DFT results

With DFT-HSE06, we obtain for a substitutional iron impurity at the aluminum site in ordered Ga0.125Al0.875N (No. 8) (ordered-alloy cell, site 2a, N coordination number 4, mean interatomic distance to these N atoms 1.90 Å) a nearest-neighbor Fe-N distance (charge state +1) of 1.89 Å, a Fe off-site displacement, q = +1 of 0.01 Å, a nearest-neighbor Fe-N distance (charge state 0) of 1.95 Å, a Fe off-site displacement, q = 0 of 0.01 Å, a nearest-neighbor Fe-N distance (charge state -1) of 2.03 Å and a Fe off-site displacement, q = -1 of 0.01 Å.
With DD-RSH-CAM, we obtain for a substitutional iron impurity at the tantalum site in tantalum(V) nitride (No. 63) (Wyckoff position 4c, coordinated by 6 N at an average distance of 2.08 Å) a nearest-neighbor Fe-N distance (charge state +4) of 1.96 Å, a Fe off-site displacement, q = +4 of 0.39 Å, a nearest-neighbor Fe-N distance (charge state +3) of 2.03 Å, a Fe off-site displacement, q = +3 of 0.31 Å, a nearest-neighbor Fe-N distance (charge state -2) of 2.02 Å and a Fe off-site displacement, q = -2 of 0.07 Å.
Calculations on Fe on Al's site in ScAl7N8 (Cm) (an ordered alloy, on the 2a site with 4 N neighbours at a mean 1.91 Å) with DD-RSH-CAM yield a nearest-neighbor Fe-N distance (charge state +2) of 1.89 Å, a Fe off-site displacement, q = +2 of 0.10 Å, a nearest-neighbor Fe-N distance (charge state +1) of 1.92 Å, a Fe off-site displacement, q = +1 of 0.07 Å, a nearest-neighbor Fe-N distance (charge state 0) of 1.94 Å and a Fe off-site displacement, q = 0 of 0.00 Å.
Calculations on a substitutional iron impurity at the indium site in ordered In0.125Al0.875N (No. 8) (alloy with an ordered atomic arrangement) with DD-RSH-CAM yield a nearest-neighbor Fe-N distance (charge state +1) of 1.91 Å, a Fe off-site displacement, q = +1 of 0.02 Å, a nearest-neighbor Fe-N distance (charge state 0) of 1.95 Å, a Fe off-site displacement, q = 0 of 0.02 Å, a nearest-neighbor Fe-N distance (charge state -1) of 2.04 Å and a Fe off-site displacement, q = -1 of 0.01 Å.
Calculations on a substitutional iron impurity at the boron site in c-boron nitride with DD-RSH-CAM yield a nearest-neighbor Fe-N distance (charge state +2) of 1.79 Å, a Fe off-site displacement, q = +2 of 0.01 Å, a nearest-neighbor Fe-N distance (charge state +1) of 1.72 Å, a Fe off-site displacement, q = +1 of 0.01 Å, a nearest-neighbor Fe-N distance (charge state 0) of 1.81 Å and a Fe off-site displacement, q = 0 of 0.00 Å.
Calculations on an interstitial iron atom in gallium nitride with DFT-HSE06 yield a nearest-neighbor Fe-N distance (charge state +3) of 1.92 Å, a nearest-neighbor Fe-N distance (charge state +2) of 1.92 Å and a nearest-neighbor Fe-N distance (charge state +1) of 2.08 Å.
With DFT-HSE06, we obtain for an interstitial iron atom in α-silicon nitride a nearest-neighbor Fe-N distance (charge state +2) of 2.24 Å, a nearest-neighbor Fe-N distance (charge state +1) of 2.31 Å, a nearest-neighbor Fe-N distance (charge state -1) of 2.33 Å, a nearest-neighbor Fe-N distance (charge state -3) of 2.15 Å and a nearest-neighbor Fe-Si distance (charge state -4) of 2.10 Å.